Calculated properties

| formula | space group | case | method | remark | result |
|---|---|---|---|---|---|
| surface reaction RhCl(PF3)2_ads → Rh(PF3)2_ads + Cl_ads on Rh(211) with 5.6 × 10¹⁴ cm⁻² of preadsorbed Al | - | A = 1.78 nm² | harmonic transition-state theory on optB88-vdW//rev-vdW-DF2 | the same calculation in rev-vdW-DF2 missed its lab check on clean surfaces' barriers; may be too fast, as any rise to the separated fragments isn't counted | log10 of the reactive sticking probability at 300 °C 0.0 |
| clean Ru(0001) | - | Al atom (bonded to N, and to 3 Ru of the surface) of intact adsorbed AlH3(NMe3), at a coverage of 0.99/nm² | PBEsol ΔSCF on r²SCAN+rVV10 geometries | not checked against measurements | core-level Al 2p3/2 binding-energy shift (relative to Al bonded to 3 H and N in gaseous AlH3(NMe3), after adding the adsorbate-free surface's work function) -0.08 eV |
| β-gallium oxide | #12 | Ga-site Os, charge +1, spin 1, on the Ga site with 6 O at a mean 2.00 Å, about Cs symmetry, nucleus: O with 3 Ga at 1.90 to 2.17 Å and 1 Os at 1.98 Å, 1.98 Å from the atom with the most spin | r²SCAN on HSE06 geometries | - | e²qQ/h for ¹⁷O -2.43 MHz; spin density integrated over the atom's Voronoi cell 0.088 electrons |
| WCl$_5$* → WCl$_4$* + Cl* on I-precovered, Si-terminated tetragonal WSi$_2$(112) (5.6 I/nm²) | - | surface cell area 1.24 nm² | RPBE//rev-vdW-DF2 | the layer has a lower arrangement that the search missed; the surface itself rearranges; the layer rearranges into a higher form than its reference, and a lower one may exist; may include a further rebuilding of the surface; it binds differently on the clean surface; the top lies below the separated reactants or products | transition-state destabilisation relative to the clean surface, both energies referenced to the gas (positive = less stable) 2.57 eV |
| beta-silicon nitride | - | complex formed by Si-site C and Si-site B, total magnetic moment 1 μB for q = -2 and 0 μB for q = -3 | r²SCAN + one-dimensional multiphonon theory with HSE06 coupling | the pair isn't bound at some charges; one vibration describes it poorly; from an extrapolated curve; other routes probably dominate; such values missed their lab check badly, and real capture can be far faster | direct multiphonon-emission cross section for valence-band hole capture at room temperature, q = -3 2.9e-18 cm² |
| bare (100) surface of TiN | - | ordered monolayer of the sulfonic acid C6H6O3S (R-SO3H → RSO3* + ½ H2, R = phenyl), surface density 3.74 molecules per nm², 1 in each cell | r²SCAN+rVV10 on rev-vdW-DF2 geometries | this kind of calculation missed its lab check; such changes were mostly too negative | work function change upon coating 0.60 eV |
| α-Al2O3 | R-3c | As on Al's site, charge +2 | r²SCAN + T-matrix | not checked against measurements; the defect's scattering is probably a little low; a charged defect's resonance can depend on the cell's size | frequency of the lowest phonon-scattering resonance, sharp or broad, determined from scattering phase shifts 11 THz |
| a-InZnO (In:Zn = 5:1) | - | O atom (bonded to 4 In; 3.38 Å from the defect) (the lower in coupling of 2 such) at interstitial H (charge +1; as a hydroxyl; nearest metals Zn at 2.4 Å, In at 2.6 Å, In at 2.7 Å, In at 3.0 Å and In at 3.1 Å) | LAK on r²SCAN geometries | such values missed their lab check; a learned potential made the glass | ¹⁷O quadrupolar coupling constant C_Q -2.39 MHz |
| elementary step SiClF$_3$* → SiClF$_2$* + F* at the Co/Si-terminated (110) surface of CoSi$_2$ | - | - | harmonic transition-state theory on r²SCAN+rVV10//rev-vdW-DF2 | the same calculation in rev-vdW-DF2 missed its lab check on barriers; DFT didn't follow the whole path | 200 °C forward rate constant, log10(k/s⁻¹) 3.2; 300 °C forward rate constant, log10(k/s⁻¹) 4.7; 400 °C forward rate constant, log10(k/s⁻¹) 5.7; log10 of the reverse reaction rate per site in s⁻¹ at unit coverages and 300 °C 1.0; log10 of the reactive sticking probability at 300 °C -8.0 |
| a-SiO$_2$ terminated by OSi(CH3)3 (2.1 nm⁻²) and OH (2.1 nm⁻²) | - | C atom (in C5H8O2; bonded to 3 H and C; one of 2 alike) of reacted acetylacetone (enol) (turned into C6H11O2 (with CH3 from the slab, on Si)), at a coverage of 0.69/nm² | r²SCAN+rVV10 | one small patch, and a learned potential made the glass; the surface is metastable, as it has a lower form; other products may be lower | r(C-H) 1.09 angstrom; C–C bond length 1.53 angstrom; vertical offset Δz from the highest non-H atom of the pre-adsorption surface 1.4 angstrom |
| carbon | #227 | complex formed by the vacancy and an O substitutional, charge +1, spin 1/2, about Cs symmetry, nucleus: C with 3 C at 1.49 to 1.51 Å, with the most spin, mean of 2 alike | r²SCAN on HSE06 geometries | may be spin-contaminated; in a test radical the isotropic part was over 25% off the all-electron value | isotropic ¹³C hyperfine coupling constant 242 MHz; axial component b of the carbon-13 hyperfine tensor (A∥ = a + 2b) 64.2 MHz |
| clean Mo(110) | - | band of the antisymmetric C-H stretch of CH3 bonded to three Mo (one mode per cell) at the reacting site before the step Me* → CH2* + H* (earlier: Me is adsorbed alone), cell area 1.1 nm² | GGA-PBEsol | such values missed their lab check in r2SCAN+rVV10 | wave number (harmonic) 2653 cm-1 |
| a-InZnO (In:Zn = 2:1) | - | H atom (neighbours Zn at 1.73 Å (which has 3 O), In at 2.11 Å (6 O), In at 2.24 Å (4 O); nearest O at 2.51 and 2.61 Å) at interstitial H (charge -1; as H on metal; nearest metals Zn at 1.7 Å, In at 2.1 Å, In at 2.2 Å, In at 3.0 Å and In at 3.0 Å) | r²SCAN | such values missed their lab check, which had only other elements; a learned potential made the glass; usually not the lowest form at this charge | ²H QCC (C_Q) 0.027 MHz; asymmetry parameter η of the electric field gradient tensor 0.77 |
| platinum dialuminide | #225 | fluorite structure, [100] tension at a constant hydrostatic pressure of 8 GPa, other stress components relaxed, stress and strain relative to the hydrostatic state | GGA-PBEsol | past the first instability in r2SCAN | true axial stress σ$_t$ under 40% tensile strain 38.7 GPa; true axial stress σ$_t$ under 42.5% tensile strain 40.6 GPa; true axial stress σ$_t$ under 45% tensile strain 42.3 GPa; true axial stress σ$_t$ under 47.5% tensile strain 43.6 GPa; true axial stress σ$_t$ under 50% tensile strain 44.7 GPa; true axial stress σ$_t$ under 52.5% tensile strain 45.6 GPa |
| N_O near the a-Al$_2$O$_3$/a-InGaZnO$_4$ interface | - | at a depth of 2.6 Å in amorphous Al$_2$O$_3$ from interface 2, 2-fold coordinated by Al | HSE | one site in one model; one charge is only metastable; includes a wider rearrangement of the stack; not converged with the cell's size; an unsure charge correction; its depth differs with its charge; this method missed its lab check | (+4/+3) charge transition level above the a-InGaZnO$_4$ VBM 2.88 eV; E$_c$ − E(+4/+3), amorphous InGaZnO$_4$ -0.26 eV; (+4/+3) charge transition level above the a-Al$_2$O$_3$ VBM 2.66 eV; E$_c$ − E(+4/+3), amorphous Al$_2$O$_3$ 2.78 eV |
| selenium-doped GaAlAs$_2$ (P-4m2) containing 6.8×10²⁰ cm⁻³ of substitutional Se_As (3.12% of that sublattice) | - | non-SOC calculation, ordered alloy host at its undoped r2SCAN lattice constants, periodic neutral impurity array | r²SCAN | the same calculation in HSE06 missed its lab check | optical effective mass along the c axis (undoped host, rigid bands, same electron concentration) 0.387 m0; optical mass tensor component normal to c for undoped host bands rigidly filled to the same electron density 0.306 m0 |
| gas-phase exchange Pt(CH$_3$)$_2$(cod) + AlI$_3$ = Pt(CH$_3$)(cod)I + Al(CH$_3$)I$_2$ | - | cod: 1,5-cyclooctadiene | ωB97M-V//ωB97X-D3(BJ) | not checked against measurements; the saddle lies below the separated products; part of the path wasn't followed, so the barrier may be higher | enthalpy barrier at 298 K for the singlet channel relative to the free reactants -73.1 kJ mol⁻¹ |
| one Ta atom on free-standing monolayer 1H-MoS2 with two S vacancies, one in each face and as close as they can be, at 6% biaxial tension | - | where it lands | r²SCAN+rVV10 | this method missed its lab check | perpendicular distance from the mid-plane of the sheet 1.41 angstrom |
| IrCl3 adsorbed on Si-terminated IrSi(011) (axes b < a < c) precovered with 3.8 N(CH3)2 per nm² | - | surface cell area 1.57 nm² | rev-vdW-DF2 | this method missed its lab check on clean surfaces; the layer rearranges into a higher form than its reference, and a lower one may exist; an adsorbed state may be short-lived; it may split as it lands | adsorption energy E$_{ads}$ (negative = bound) -4.14 eV |
| bare hexagonal La2O3(0001) | - | ordered monolayer of the thiol C12H26S (R-SH → RS* + H*, R = dodecyl, H* on a surface anion), 3.74 molecules per nm², 2 per cell | rev-vdW-DF2 | includes a rearrangement of the surface | n(gauche) for the tail bonds 0 per cell; average number of bonds to the surface 3 per molecule; mean molecule–substrate sulfur–lanthanum bond distance 3.10 angstrom |
| Si dangling bond (backed by two Si and one O) with added CH3 near the interface of SiO2 on Si0.75Ge0.25(001) strained to Si | - | located in Si$_{0.75}$Ge$_{0.25}$, interface 2 at a distance of 0.8 Å | r²SCAN | one site in one model; shallow levels aren't counted; a lower structure may be missing; its depth differs with its charge | charge state stable throughout the band gap of Si$_{0.75}$Ge$_{0.25}$ 0.00 e |
| (01$\bar{1}$2) GaF$_3$ at the fivefold site | - | reaction Ga* + 3 F* + 2 Hdmae(g) → Ga vacancy + GaF(dmae)2(g) + 2 HF(g) (dmae = 2-dimethylaminoethoxide) at a top Ga atom (originally bonded to 5 F), 2.01 nm² surface cell | RPBE//r²SCAN+rVV10 | r2SCAN+rVV10 missed its lab check on which materials etch | overall reaction energy per atom removed 1.85 eV |
| anatase titanium dioxide | #141 | O-site N, spin-polarized, total moment 0 μB at charge state +1 and 1 μB at charge state 0, not the lowest-energy structure but a metastable one at charge state +1 | r²SCAN | one charge is never the lowest (negative U); a lower electronic state was found; the host also self-traps holes; such energies were too low in their lab check | vertical hole photoionization energy of the defect in charge state +1 0.78 eV |
| baddeleyite-type hafnium oxide | - | complex formed by a Li interstitial and Hf-site Sc, charge +1, spin 1/2, about C1 symmetry, nucleus: O with 1 Li at 2.14 Å, 1 Sc at 2.19 Å and 2 Hf at 2.21 to 2.27 Å, with the most spin | HSE | - | ¹⁷O Fermi contact term -45.8 MHz; ¹⁷O dipolar hyperfine coupling T (A∥ = a$_{iso}$ + 2T) -120 MHz; e²qQ/h for ¹⁷O -14.0 MHz; η$_Q$ 0.09; spin density integrated over the atom's Voronoi cell 0.802 electrons; local s-channel spin population (PAW-sphere projection) 0.011 electrons |